Calculated properties

compound	functional	remark	static dielectric constant ε0
glassy Hf0.5Ba0.24Si0.18La0.08O0.824N0.597	r²SCAN	a learned potential made the glass	16.7
amorphous Si58H42 at 1.881 g/cm³	r²SCAN	a learned potential made the glass	9.69
glassy Si0.81Ca0.19O0.943N0.578	r²SCAN	a learned potential made the glass	8.02
a-AlYOxNy (Al:Y = 93:7, O:N = 72:28)	r²SCAN	a learned potential made the glass	9.68
glassy 38Al2O3-27.8La2O3-19.4Y2O3-14.8HfO2 (mol%)	r²SCAN	a learned potential made the glass	17.0
glassy As46Ge24S30	r²SCAN	a learned potential made the glass	12.7
glassy As22Ge14Se64	r²SCAN	a learned potential made the glass	9.79
amorphous La76Al12Si12 oxide	r²SCAN	a learned potential made the glass	21.0
amorphous As30Ge17Se36Te17	r²SCAN	a learned potential made the glass	12.5
amorphous Hf50Zr29Y21 oxide	r²SCAN	a learned potential made the glass	20.4
amorphous In94Si6 oxide	r²SCAN	a learned potential made the glass	14.8
glassy 46Sc2O3·33Al2O3·21La2O3	r²SCAN	a learned potential made the glass	18.1